Compound & Space group & Case & Functional & Remark & Result \\
\hline
copper dialuminide & I4/mcm & argon trapped by the aluminum vacancy, Ar coordinated by 11 Al and 4 Cu & PBEsol on rescaled r2SCAN geometries & not checked against measurements; the small cell strains the interstitial, raising its energy & E$_{b}$ of interstitial Ar to the vacancy (no ZPE, E$_{b}$ > 0 for attraction) 2.76 eV; energy released when the vacancy captures an interstitial Ar atom (positive if exothermic, with r²SCAN zero-point correction) 2.76 eV \\
strontium-doped wurtzite Zn$_{0.67}$Mg$_{0.33}$O (8.33% of cation sites) & - & no applied stress, one quasirandom Zn$_{28}$Mg$_{16}$Sr$_{4}$O$_{48}$ supercell, single-domain homogeneous reversal by way of the h-BN-type structure & GGA-PBEsol & the same calculation in r2SCAN+rVV10 missed its lab check; real films switch at far lower fields & ideal coercive field from the steepest point of the switching energy profile, forward 12.3 MV/cm; theoretical intrinsic coercivity from the steepest slope of the polarization-reversal path, backward 13.3 MV/cm \\
N-adatom-covered HfSi(210) (Si-terminated, axes b < c < a) & - & 1.07 nm² of surface per periodic cell & RPBE//rev-vdW-DF2 & not checked against measurements; the surface itself rearranges; at best metastable in rev-vdW-DF2; lies above a mixture of thinner and denser layers in rev-vdW-DF2 & E$_{form}$ per adsorbate (mean, 12.2 nm⁻², N$_{2}$(g) reference) -0.52 eV; E$_{form}$ per adsorbate (mean, 13.1 nm⁻², N$_{2}$(g) reference) -0.57 eV \\
isolated neutral Sr–Lu atom pair & - & lowest state identified, spin-unrestricted SCF & scalar-relativistic CCSD(T) & less sure, as one determinant describes the pair poorly; unlike r2SCAN's & number of unpaired electrons (n$_{α}$ − n$_{β}$) at r = 0.5 Å 1 \\
low-density non-crystalline InGaZnO$_{4}$ (mass density 5.24 g/cm³) & - & Ga atom (neighbours O at 1.82, 1.84 and 1.87 Å; H at 1.61 Å; nearest metal Ga at 3.04 Å; 1.61 Å from the defect) at an O vacancy holding two H (charge 0; as two H on metals; the missing O was bonded to 2 In and 1 Ga; nearest metals Ga at 1.8 Å, In at 2.3 Å, In at 2.4 Å, Ga at 3.2 Å and Ga at 3.4 Å) & HSE06 on r2SCAN geometries & such values missed their lab check; a learned potential made the glass & C_Q (e²qQ/h) of ⁷¹Ga 12.7 MHz; EFG asymmetry parameter η 0.26 \\
a free-standing (111) film of 8 cation layers cut from polar orthorhombic (Pca21) Hf0.5Zr0.5O2 & - & polar axis c, Hf and Zr in alternate planes, bare & r2SCAN+rVV10 & not checked against measurements & layer-averaged bond length for cation layer 1 (layer 1 at the positive polar face) 2.109 Å; layer-averaged bond length for cation layer 2 (layer 1 at the positive polar face) 2.130 Å; layer-averaged bond length for cation layer 3 (layer 1 at the positive polar face) 2.132 Å; layer-averaged bond length for cation layer 4 (layer 1 at the positive polar face) 2.131 Å; layer-averaged bond length for cation layer 5 (layer 1 at the positive polar face) 2.131 Å; layer-averaged bond length for cation layer 6 (layer 1 at the positive polar face) 2.130 Å \\
elemental silicon & - & Ta$_{i}$ migration, path: the lowest for long-range travel, charge 0 & GGA-PBEsol & a change of spin could lower the barrier; the same calculation in r2SCAN missed its lab check & lowest principal value of the elastic dipole difference, saddle point minus orientation-averaged ground state (positive = expansive) 8.7 eV; intermediate principal value of the saddle-point elastic dipole tensor relative to the orientation-averaged ground state (positive = expansive) 8.7 eV; largest eigenvalue of ΔP$_{ij}$ = P$_{ij}$(saddle) − ⟨P$_{ij}$(ground state)⟩ averaged over orientations (positive for lattice expansion) 9.0 eV \\
AlN(0001) with 0.75 ML OH and 0.25 ML H$_{2}$O on the top-layer Al atoms & - & band of the O-H stretch of hydrogen-bonded OH2 bonded to Al (the 5th highest in wavenumber of 6 such; one mode per cell), cell covering 1.0 square nanometres & r2SCAN+rVV10 & the slab has an unscreened polarization field & mean bond length ⟨r⟩ of the stretching bonds 1.026 Å; H···O H-bond distance 1.62 Å \\
gas-phase ligand-transfer reaction leading from MoCl$_{4}$ + Al(N(CH$_{3}$)$_{2}$)3 to Mo(N(CH$_{3}$)$_{2}$)Cl$_{3}$ + Al(N(CH$_{3}$)$_{2}$)2Cl & - & - & ωB97X-D3(BJ) & - & Mo–Cl interatomic distance for the bond that reacts in the first reactant 2.22 Å; Mayer's bond order for the reacting molybdenum-chlorine bond in the first-listed reactant 1.12; Mo partial charge in the first reactant (Hirshfeld scheme) 0.61 e; length of the aluminum–nitrogen bond that reacts in the second reactant 1.78 Å; second-reactant Mayer bond order for the Al–N bond that undergoes reaction 1.11; Hirshfeld partial charge on the Al atom of the second reactant 0.58 e \\
amorphous mixed oxide of indium, gallium and zinc in the atomic proportions 2:1:3 & - & O atom (bonded to 2 In and 2 Zn; 3.81 Å from the defect) at interstitial H (charge -1; as H on metal; nearest metals Zn at 1.6 Å, Zn at 1.9 Å, Zn at 2.1 Å, Zn at 2.3 Å and Zn at 3.0 Å) & HSE06 on r2SCAN geometries & such values missed their lab check; a learned potential made the glass; usually not the lowest form at this charge; the sign means little, as η is near 1 & ¹⁷O quadrupolar coupling constant C_Q 1.68 MHz \\
additional aluminum atom in the amorphous HfSiO$_{4}$ matrix & - & q = +1, mean over supercells & PBEsol on r2SCAN geometries & not checked against measurements; a learned potential made the glass & E$_{m}$ for migration 10 Å away from the lowest-energy site 2.44 eV \\
the gas-phase ion-pair formation e⁻ + POF2 → PF2⁺ + O⁻ + e⁻ & - & - & r2SCAN-D4//ωB97X-D3(BJ) & not checked against measurements & thermodynamic energy threshold E$_{thr}$ at 0 K 12.86 eV \\
α-aluminum(III) oxide & - & C-Mg pair (C$_{Al}$–Mg$_{Al}$), charge 0, C1 symmetry, local vibrational mode: the 3rd highest of 3, mostly of atoms other than the defect's C & PBEsol at r2SCAN's lattice & its lab check passed, but had no case like this & harmonic vibrational frequency 1037 cm^-1 \\
gas-phase silylation Cu(Me-amd) + SiH4 → Cu(SiH3) + HMe-amd & - & HMe-amd: N,N'-dimethylacetamidine, Me-amd: N,N'-dimethylacetamidinate & transition-state theory with Eckart tunneling on ωB97M-V//ωB97X-D3(BJ) & not checked against measurements; overstated, as the saddle lies below the reactants; the pair may be trapped as a complex & log10 k$_{HPL}$ at 100 °C (k in cm³/molecule/s) -13.2; log10 k$_{HPL}$ at 200 °C (k in cm³/molecule/s) -13.3; log10 k$_{HPL}$ at 300 °C (k in cm³/molecule/s) -13.3; log10 k$_{HPL}$ at 400 °C (k in cm³/molecule/s) -13.3 \\
the gas-phase dissociation AlCl(OH)2⁻ → AlCl(OH)⁻ + OH & - & - & ωB97M-V//ωB97X-D3(BJ) & not checked against measurements & energy of dissociation at 0 K 3.79 eV \\
gaseous Si(OMe)⁻ & - & triplet, anion of: methoxosilicon & B2GP-PLYP-D3(BJ)//ωB97X-D3(BJ) & the singlet is spin-contaminated, so the true gap is probably about twice this & relative electronic energy of the singlet (triplet = 0) 0.18 eV \\
the gas-phase dissociation HfF3(NH2) → HfF2(NH2) + F & - & - & CCSD(T)//ωB97X-D3(BJ) & not checked against measurements & bond dissociation energy at 0 K 6.93 eV \\
wurtzite GaN & P63mc & Si on Ga's site next to a vacancy of Ga, charge 0, spin 1, about C1 symmetry, nucleus: N with 3 Ga at 1.91 to 1.93 Å, 3.6 Å from the atom with the most spin & HSE & the ground state is unsure & N$_{p}$↑ − N$_{p}$↓ in the atom's PAW sphere 0.539 electrons \\
gaseous MoCpBr & - & name: bromo(cyclopentadienyl)molybdenum & ωB97X-D3(BJ) & - & distance from the Mo centre to the nearest ligand C atom 2.156 Å; center-to-ligand d$_{max}$(Mo–C) 2.297 Å; Mo–Br interatomic distance 2.437 Å; θ(Br-Mo-Cp) 174 degrees \\
bare C54-TiSi2(001) versus methylated amorphous SiO2 (a model of SiOCH), with 2.8 Si-CH3 and 1.4 OH per nm² & - & initial uptake of tricarbonyl(trimethylenemethane)ruthenium after the inhibitor bis(dimethylamino)dimethylsilane (100 Pa; a full layer wherever it stays), at 10 Pa precursor & transition-state theory on r2SCAN+rVV10 (no better than guessing on published processes) & this method missed its lab check on sticking probabilities; first steps on ideal surfaces, not a film's selectivity; one patch of a glass that a learned potential made; the limits are for a further step that takes 1 s or no time; the slab has a lower form; the slab may have a lower form; this approach missed its lab check on selectivity; uptake on SiOCH may be too high; uptake on TiSi2(001) may be too high & lower-bound log₁₀ uptake-rate ratio, TiSi$_{2}$(001)/SiOCH, at 150 °C -15.8; upper limit of log10 of the uptake rate on TiSi$_{2}$(001) over that on SiOCH at 150 °C -14.5 \\
Sn$_{2}$Zn$_{2}$Ba & P4/nmm & at the r2SCAN equilibrium geometry & r2SCAN + Boltzmann transport with a constant relaxation time & this method missed its lab check on Hall coefficients for a constant mean free path; may not be converged; so anisotropic that a polycrystal's value can lie far from the mean & low-field Hall coefficient R$_{0}$ for H ∥ a at T = 295 K 2.31 ×10⁻¹⁰ m³/C; ordinary part of the weak-field Hall coefficient at 295 K for H//c (R$_{H}$ < 0 if electron-like) 1.00 ×10⁻¹⁰ m³/C; direction-averaged initial slope dρ_H/dB of the ordinary Hall resistivity at 295 K (negative if electron-like) 1.87 ×10⁻¹⁰ m³/C \\
Ruddlesden-Popper Sr3Ti2O7 with 1 K for Sr and 1 Ta for Ti in 2 formula units & - & lowest arrangement found, stress-free, space group C2, the ideal Ruddlesden-Popper cell's axes a ≤ b & LDA & not checked against measurements; the cell is polar, so this may be a frozen ferroelectric's response; its symmetry isn't settled; includes local shifts around the defects & ionic polarisation using formal charges 3.3 μC/cm² \\
C & Fd-3m & B on C's site next to a vacancy of C, charge -1, spin 1, about C3v symmetry, nucleus: C with 3 C at 1.50 to 1.51 Å, with the most spin, mean of 3 alike & HSE & - & A$_{iso}$(¹³C) 132 MHz; ¹³C anisotropic hyperfine parameter b (A∥ = a + 2b) 28.9 MHz; Voronoi atomic spin population ρ 0.544 electrons; s-projected spin magnetization within the atom's PAW sphere 0.046 electrons; N$_{p}$↑ − N$_{p}$↓ in the atom's PAW sphere 0.319 electrons \\
the reaction SiBr3CH3* → SiBr2CH3* + Br* on Si-terminated Mo3Si(110) & - & - & harmonic transition-state theory on RPBE//rev-vdW-DF2 & DFT didn't follow the whole path & log10 of the site-normalized backward rate constant in s⁻¹ at unit coverages, 300 °C 0.1; common logarithm of the reaction probability per molecule striking the surface from the gas at 300 °C -11.4 \\
reaction RuHCl3* + H* → RuCl3* + H2* on the Ru(0001) surface & - & - & RPBE//rev-vdW-DF2 & this method puts whole depositions too far uphill & energy change of the surface reaction, each species adsorbed on its own 0.82 eV \\
Si dangling bond back-bonded to three N atoms near the interface of Si$_{3}$N$_{4}$ on the polar faces of GaN & - & 5.1 Å deep in a-Si$_{3}$N$_{4}$ on N-face GaN (000$\bar{1}$), interface 2 & HSE & one site in one model; shallow levels aren't counted & stable charge state at the VBM of GaN 1 e; equilibrium charge state with E$_{F}$ at the conduction band edge of GaN -1 e \\
Ir(cod) adsorbed on Si-terminated IrSi(011) (axes b < a < c) & - & cod: 1,5-cyclooctadiene & r2SCAN+rVV10//rev-vdW-DF2 & the same calculation in rev-vdW-DF2 missed its lab check & formation energy (reference species: Ir(s), CH$_{4}$(g), H$_{2}$(g)) 6.79 eV \\
HfCp2Me2 adsorbed on amorphous Si3N4 with 4.3 NH2 and 4.3 NH per nm² & - & coverage 0.86 per nm², intact & RPBE-D3//r2SCAN+rVV10 & not checked against measurements; one small patch, and a learned potential made the glass; the surface is metastable, as it has a lower form & E$_{slab}$+ads − E$_{slab}$ − E$_{ads}$,free -0.83 eV \\
aqueous-phase [MnF$_{3}$(H$_{2}$O)$_{3}$] & - & spin quintet, in an octahedral ligand field & B3LYP-D4/C-PCM with no outer waters & - & length of the O–H bond to the most positive H atom 0.973 Å; ZPE correction 206.1 kJ/mol; coordination number of manganese 6 \\
monoclinic zirconium(IV) oxide & - & N at an interstitial site (N$_{i}$), charge +2, spin 1/2, about C1 symmetry, nucleus: Zr with 7 O at 2.04 to 2.46 Å, 3.3 Å from the atom with the most spin & DD-PBE0 on HSE06 geometries & the isotropic part is numerically unsure by about 3 MHz; the isotropic part lacks core polarization & ⁹¹Zr Fermi contact term A$_{iso}$ -7.12 MHz \\
gaseous AlEt3 & - & name: triethylaluminium & ωB97M-V//ωB97X-D3(BJ) & - & ΔE$_{relax}$ (cation, neutral geometry → cation geometry) -0.79 eV \\
bare Cu(111) slab & - & (cyclopentadienyl)tris(dimethylamido)hafnium adsorbed on a full inhibitor layer of 2,2,6,6-tetramethyl-3,5-heptanedione (enol) (bound by Hthd → C11H19O2* + ½ H2; 1.3 per nm²), less one molecule per cell,, cell footprint 1.48 nm² & transition-state theory on r2SCAN+rVV10 & not checked against measurements; with estimated vibrations & Arrhenius desorption activation energy of the intact molecule at 250 °C 1.32 eV; log10(A$_{des}$ / s⁻¹) for molecular desorption at 250 °C 19.1; log10(k$_{des}$/s⁻¹) for molecular desorption at 150 °C 3.4; log10(k$_{des}$/s⁻¹) for molecular desorption at 250 °C 6.4; log10(k$_{des}$/s⁻¹) for molecular desorption at 350 °C 8.5 \\